With r2SCAN meta-GGA, we obtain for Nb6C (space group P-1) (without spin polarization) a ρ of 8.19 g/cm³, a cohesive energy of 6.82 eV atom⁻¹ and a density of states at the Fermi level of 0.83 per eV per atom.
Calculations on MoN (space group P2_12_12) (without spin polarization) with r2SCAN meta-GGA yield a ρ of 8.25 g/cm³, a cohesive energy of 5.65 eV atom⁻¹ and a density of states at the Fermi level of 0.333 per eV per atom. Experiment gives MoN (hexagonal) a density of 9.18 g/cm³ (theoretical density).
With r2SCAN+U, we obtain for AlVO2(BO3) (space group Pmma) a ρ of 3.37 g/cm³ and an E_hull (compound itself excluded from the hull) of 102 meV/atom.
With r2SCAN+U, we obtain for Ta2MoO7 (space group Cm) a ρ of 6.87 g/cm³ and an E_hull (compound itself excluded from the hull) of 69 meV/atom.
Calculations on Mo7C2 (space group P2_1) with r2SCAN meta-GGA yield a ρ of 9.43 g/cm³, an E_hull (compound itself excluded from the hull) of 138 meV/atom, a cohesive energy of 6.02 eV atom⁻¹ and a density of states at the Fermi level of 0.59 per eV per atom.
Calculations on ZnRh2SnO6 (space group Cm) with r2SCAN+rVV10 yield a ρ of 7.15 g/cm³, an E_hull (compound itself excluded from the hull) of 48 meV/atom and a cohesive energy of 4.75 eV atom⁻¹.
With r2SCAN meta-GGA, we obtain for Ta3V (space group Pnnm) a ρ of 14.31 g/cm³, an E_hull (compound itself excluded from the hull) of 47 meV/atom, a cohesive energy of 7.14 eV atom⁻¹ and a density of states at the Fermi level of 0.74 per eV per atom.
Calculations on ordered BiSb1.5P1.5 (space group R3m) with r2SCAN+rVV10 yield a ρ of 6.93 g/cm³, an E_hull (compound itself excluded from the hull) of 93 meV/atom, a cohesive energy of 2.93 eV atom⁻¹ and a density of states at the Fermi level of 0.07 per eV per atom.
Calculations on Ti2Sb (space group I4/mmm) with r2SCAN meta-GGA yield a ρ of 6.35 g/cm³, an E_hull (compound itself excluded from the hull) of -24 meV/atom, a cohesive energy of 4.52 eV atom⁻¹ and a density of states at the Fermi level of 0.74 per eV per atom.
With r2SCAN+rVV10, we obtain for Mo5P3 (space group Pmmn) a ρ of 8.11 g/cm³, an E_hull (compound itself excluded from the hull) of 71 meV/atom, a cohesive energy of 5.56 eV atom⁻¹ and a density of states at the Fermi level of 0.48 per eV per atom.
With r2SCAN meta-GGA, we obtain for YCo3Ti2N4 (space group C2/m) a ρ of 6.25 g/cm³, an E_hull (compound itself excluded from the hull) of 141 meV/atom, a cohesive energy of 5.74 eV atom⁻¹ and a density of states at the Fermi level of 0.38 per eV per atom.
Calculations on Cu3SnS8 (space group R-3) with r2SCAN+rVV10 yield a ρ of 4.52 g/cm³, an E_hull (compound itself excluded from the hull) of 83 meV/atom, a cohesive energy of 3.58 eV atom⁻¹ and a density of states at the Fermi level of 0.41 per eV per atom.
Calculations on Cs8CrO5(N3)3F (space group P1) with r2SCAN+rVV10 yield a ρ of 4.03 g/cm³, an E_hull (compound itself excluded from the hull) of 29 meV/atom and a cohesive energy of 3.99 eV atom⁻¹.
With r2SCAN meta-GGA, we obtain for ReFeSi (space group Ama2) a ρ of 12.59 g/cm³, an E_hull (compound itself excluded from the hull) of 92 meV/atom, a cohesive energy of 5.79 eV atom⁻¹ and a density of states at the Fermi level of 0.63 per eV per atom.
Calculations on Sb4As2Te3 (space group P-1) with r2SCAN+rVV10 yield a ρ of 6.21 g/cm³, an E_hull (compound itself excluded from the hull) of 9 meV/atom, a cohesive energy of 2.82 eV atom⁻¹ and a density of states at the Fermi level of 0.04 per eV per atom.
Calculations on Ba3Ir2O9 (space group R-3c) with r2SCAN meta-GGA yield a ρ of 7.64 g/cm³, an E_hull (compound itself excluded from the hull) of -28 meV/atom and a cohesive energy of 5.17 eV atom⁻¹.
With r2SCAN meta-GGA, we obtain for Ag4TeO5 (space group C2/c) a ρ of 7.75 g/cm³, an E_hull (compound itself excluded from the hull) of 10 meV/atom and a cohesive energy of 3.34 eV atom⁻¹.
With r2SCAN meta-GGA, we obtain for Nb4Si3 (space group I-43d) a ρ of 6.64 g/cm³, an E_hull (compound itself excluded from the hull) of 184 meV/atom, a cohesive energy of 6.19 eV atom⁻¹ and a density of states at the Fermi level of 0.82 per eV per atom.
With r2SCAN+U, we obtain for Fe2Ga2VO8 (space group Cm) a ρ of 4.88 g/cm³ and an E_hull (compound itself excluded from the hull) of 27 meV/atom.
Calculations on MgMoO (space group P2_1/m) with r2SCAN meta-GGA yield a ρ of 6.57 g/cm³, an E_hull (compound itself excluded from the hull) of 71 meV/atom, a cohesive energy of 5.30 eV atom⁻¹ and a density of states at the Fermi level of 0.20 per eV per atom.
With r2SCAN meta-GGA, we obtain for Mg2ZrAu (space group P-3) a ρ of 6.83 g/cm³, an E_hull (compound itself excluded from the hull) of 21 meV/atom, a cohesive energy of 3.53 eV atom⁻¹ and a density of states at the Fermi level of 0.48 per eV per atom.
Calculations on Mo5O14Cl2 (space group Cm) with r2SCAN meta-GGA yield a ρ of 3.96 g/cm³, an E_hull (compound itself excluded from the hull) of 29 meV/atom and a cohesive energy of 5.29 eV atom⁻¹.
With r2SCAN meta-GGA, we obtain for VMoCoAgZnSi (space group P-1) a ρ of 8.38 g/cm³, an E_hull (compound itself excluded from the hull) of 102 meV/atom, a cohesive energy of 4.23 eV atom⁻¹ and a density of states at the Fermi level of 0.55 per eV per atom.
Calculations on ScZnGe2 (space group P4/nmm) (no spin) with r2SCAN meta-GGA yield a ρ of 6.16 g/cm³, a cohesive energy of 3.75 eV atom⁻¹ and a density of states at the Fermi level of 0.372 per eV per atom.
With r2SCAN meta-GGA, we obtain for BaPd5Bi3 (space group Cmcm) a ρ of 10.22 g/cm³, an E_hull (compound itself excluded from the hull) of 31 meV/atom, a cohesive energy of 3.73 eV atom⁻¹ and a density of states at the Fermi level of 0.43 per eV per atom.
Calculations on Ga3N2 (space group P3m1) with r2SCAN meta-GGA yield a ρ of 6.19 g/cm³, an E_hull (compound itself excluded from the hull) of 34 meV/atom, a cohesive energy of 4.11 eV atom⁻¹ and a density of states at the Fermi level of 0.07 per eV per atom.
With r2SCAN meta-GGA, we obtain for W3Sn2 (space group P-3m1) a ρ of 11.35 g/cm³, an E_hull (compound itself excluded from the hull) of 58 meV/atom, a cohesive energy of 6.03 eV atom⁻¹ and a density of states at the Fermi level of 0.23 per eV per atom.
Calculations on SrSc2IrO6 (space group P21/c) with r2SCAN meta-GGA yield a ρ of 6.26 g/cm³, an E_hull (compound itself excluded from the hull) of 91 meV/atom and a cohesive energy of 6.19 eV atom⁻¹.
Calculations on BiSnGeO5 (space group P1) with r2SCAN+rVV10 yield a ρ of 6.94 g/cm³, an E_hull (compound itself excluded from the hull) of 95 meV/atom and a cohesive energy of 4.69 eV atom⁻¹.
Calculations on Pt2CuBe (space group Fm-3m) with DFT (PBEsol) yield a ρ of 15.59 g/cm³, an E_hull (compound itself excluded from the hull) of 83 meV/atom and a density of states at the Fermi level of 0.23 per eV per atom.
With r2SCAN+U+rVV10, we obtain for CrMoF7 (space group P1) a ρ of 3.95 g/cm³ and an E_hull (compound itself excluded from the hull) of 12 meV/atom.
Calculations on ordered InTe0.5Se2.5 (space group P2_12_12) with r2SCAN+rVV10 yield a ρ of 5.13 g/cm³, an E_hull (compound itself excluded from the hull) of 144 meV/atom and a cohesive energy of 2.95 eV atom⁻¹.